HISS gives a neutral Ni vacancy in CaNi3O4 in Pm-3n (32-atom cell) a net μ_spin per cell of 2 μ_B and a largest local magnetic moment (spin contribution) of 1.042 μ_B.

SevenNet-0 (machine-learned potential) gives Cd3MnMg4S4Te4 in Cm a Voigt–Reuss–Hill shear modulus of 12.73 GPa, a Young's modulus E in the Hill approximation of 34.74 GPa, a maximum zone-centre phonon frequency ω_max of the modelled cell of 314.2 cm⁻¹, a ΔH_mix relative to MgCdSTe (Pmc21) and MgMnSTe (Pmc21) of -1.767 meV/atom, a Poisson's ratio (Voigt–Reuss–Hill average) of 0.364 and an aggregate compressional wave velocity VP of 3.837 km s⁻¹.

r2SCAN+rVV10 predicts that Pb substituting for Al (next to 4 Pt) in Pt2CuAl3 in P-4m2 (1 in 12) (remark: doubtful: it includes the strain energy of another functional's geometry) has a substitution energy of 1.97 eV.

DFT-HSE06 predicts that the (110) surface of GaInPd2 in P4/mmm (d_slab = 4.3 Å) has an electronic density of states near the Fermi level (within about 0.2 eV) of 0.376 states/eV per atom.

DFT-PBEsol predicts that the (100) surface of SnNi2Y2 in P4/mbm (d_slab = 10.9 Å) has a workfunction of 3.01 eV.

r2SCAN+D3(BJ)-ATM gives the (101) surface of La2Zr2O5Te2 in I4/mmm (4.1 Å film) a calculated VBM–CBM gap of 1.26 eV.

DFT-PBEsol predicts that the (010) surface of α-PbO2 in Pbcn (11.9 Å film) has a surface formation energy of 0.98 J m⁻².

DFT-r2SCAN gives Ga3NAsSb in Imm2 a volume per atom of 20.1 Å³/atom.

r2SCAN+D3(BJ) predicts that the (110) surface of SnAuCa4N2 in Amm2 (d_slab = 7.1 Å) has a workfunction of 3.39 eV.

DFT-HSE06 gives a neutral Mo vacancy in a sheet of MnTeMoO6 (36-atom cell) (remark: doubtful: the result may have an error that comes from the set-up or the analysis) an average outward relaxation of the first-neighbor shell around the defect of 0.080 Å and a largest displacement of a host atom of 0.983 Å.

r2SCAN+rVV10 gives W3TaSSe7 in Cm an a-axis lattice constant of 26.55 Å, a b-axis lattice constant of 3.319 Å and a c of 5.760 Å.

DFT-PBEsol predicts that RhCo2Ni3Al6 in Amm2 has an electronic density of states near the Fermi level (within about 0.4 eV) of 0.504 states/eV per atom.